orthorhombic Cu3TiS2Te2 (Cmm2) by LDA → D(E) averaged from about 0.2 eV below to about 0.2 eV above EF 0.604 states/eV per atom